At the r²SCAN level, Nb5Sn in No. 164 shows a shear modulus G of 49 GPa and a Young's modulus E of 135 GPa.
At the r2SCAN+U level, Cr8Mo7SbF48 in No. 148 shows a shear modulus G of 29 GPa and a Young's modulus E of 67 GPa.
At the r2SCAN+D4 level, Si2Se in No. 59 shows a shear modulus G of 31 GPa and a Young's modulus E of 73 GPa.
At the r2SCAN+rVV10 level, SrO in No. 221 shows a shear modulus G of 38 GPa and a Young's modulus E of 102 GPa. Experiment gives SrO (cubic, Fm-3m) a shear modulus of 59 GPa (293 K, polycrystal average from single-crystal data) and a Young's modulus of 143 GPa (polycrystal, 293 K).
According to r²SCAN, Pd5AgP in No. 123 has a shear modulus G of 49 GPa and a Young's modulus E of 134 GPa.
According to r2SCAN+rVV10, Hg3Cd8NbSe12 in P1 has a shear modulus G of 12 GPa and a Young's modulus E of 33 GPa.
According to r2SCAN+U, Ga2VO4 in P4122 has a shear modulus G of 83 GPa and a Young's modulus E of 220 GPa.
At the r2SCAN+rVV10 level, CsBaVSe4 in No. 11 shows a shear modulus G of 10 GPa and a Young's modulus E of 25 GPa.
At the r²SCAN level, NdAu2Ge2 in I4/mmm shows a shear modulus G of 36 GPa and a Young's modulus E of 98 GPa.
At the r2SCAN+rVV10 level, Sr4SeS3 in C2/m shows a shear modulus G of 35 GPa and a Young's modulus E of 85 GPa.
At the r2SCAN+rVV10 level, Ca6Si2O in No. 14 shows a shear modulus G of 33 GPa and a Young's modulus E of 76 GPa.
At the r²SCAN level, La9In3O2 in No. 164 shows a shear modulus G of 27 GPa and a Young's modulus E of 70 GPa.
At the r²SCAN level, Zr2Ti2N3 in C2/m shows a shear modulus G of 128 GPa and a Young's modulus E of 321 GPa.
According to r²SCAN, ScPd5Sb in No. 123 has a shear modulus G of 55 GPa and a Young's modulus E of 147 GPa.
According to r2SCAN+U, PbMg14FeSi8O32 in P-1 has a shear modulus G of 74 GPa and a Young's modulus E of 187 GPa.
According to r²SCAN, Sr2RhZn in No. 11 has a shear modulus G of 18 GPa and a Young's modulus E of 46 GPa.
According to r²SCAN, La3Zn2 in No. 139 has a shear modulus G of 24 GPa and a Young's modulus E of 59 GPa.
At the r²SCAN level, RuRh in No. 187 shows a shear modulus G of 148 GPa and a Young's modulus E of 384 GPa.
At the r²SCAN level, Er5Rh2O12 in No. 12 shows a shear modulus G of 76 GPa and a Young's modulus E of 199 GPa.
At the r²SCAN level, Mg6Zn7 in No. 166 shows a shear modulus G of 32 GPa and a Young's modulus E of 83 GPa.
According to r2SCAN+rVV10, Cs3Te2S in No. 12 has a shear modulus G of 4 GPa and a Young's modulus E of 9 GPa.
At the r2SCAN+rVV10 level, TiMnAs in P-62m shows a shear modulus G of 84 GPa and a Young's modulus E of 205 GPa.
According to r²SCAN, GdY3Te4I4 in No. 35 has a shear modulus G of 11 GPa and a Young's modulus E of 26 GPa.
At the r²SCAN level, GdIrCu in No. 62 shows a shear modulus G of 31 GPa and a Young's modulus E of 86 GPa.
At the r²SCAN level, ScW2 in No. 227 shows a shear modulus G of 69 GPa and a Young's modulus E of 186 GPa.
At the r2SCAN+rVV10 level, ZrBi in Cmcm shows a shear modulus G of 55 GPa and a Young's modulus E of 138 GPa.
At the r²SCAN level, CaMnRuGe2 in I-4m2 shows a shear modulus G of 54 GPa and a Young's modulus E of 136 GPa.
According to r2SCAN+rVV10, Mg3NF3 in No. 221 has a shear modulus G of 94 GPa and a Young's modulus E of 225 GPa.
At the r²SCAN level, CsK3Li12Si4O16 in No. 87 shows a shear modulus G of 41.4 GPa and a Young's modulus E of 104 GPa.
At the r²SCAN level, HfPd9Sn2 in No. 123 shows a shear modulus G of 72 GPa and a Young's modulus E of 189 GPa.
At the r²SCAN level, Ta2TcOs in No. 225 shows a shear modulus G of 136 GPa and a Young's modulus E of 353 GPa.
According to r²SCAN, RhSi2O(PO4)3 in No. 150 has a shear modulus G of 42 GPa and a Young's modulus E of 97 GPa.